Calculations on the (100) surface of MnP-type NiSi in Pnma (5.1 Å film) with GGA-PBE (remark: doubtful: it includes the strain energy of another functional's geometry) yield a specific surface energy of 2.10 J m-2.
With MACE-MPA-0 (machine-learned potential), we obtain for the (001) surface of baddeleyite-type TiO2 in P21/c (12.3 Å film) a specific surface energy of 0.41 J m-2. Experimentally, TiO2 (rutile, P42/mnm) has a mean surface energy of 2.2 J/m² (surface enthalpy).